DFT results

At the HSE06 hybrid DFT level, monoclinic Hf$_3$GeO$_8$ in P2/c shows a calculated electronic band gap of 6.04 eV.